Calculated properties

Compound	Space group	Functional	Zero-point renormalisation (ZPR) of the bandgap using r2SCAN phonons [meV]	ΔEg(300 K) vs. the clamped-nuclei gap (r²SCAN phonons) [meV]	Temperature derivative of the energy gap at T ≈ 300 K, with r²SCAN phonons [meV/K]
spinel magnesium indium selenide	-	r²SCAN's harmonic phonons, and in part a learned potential's expansion of a structure that it relaxed and DFT didn't	-108	-235	-0.608
tetragonal In2GaAlP4	I-42m, tetragonal	r²SCAN's harmonic phonons, and in part a learned potential's expansion of a structure that it relaxed and DFT didn't	-97	-180	-0.442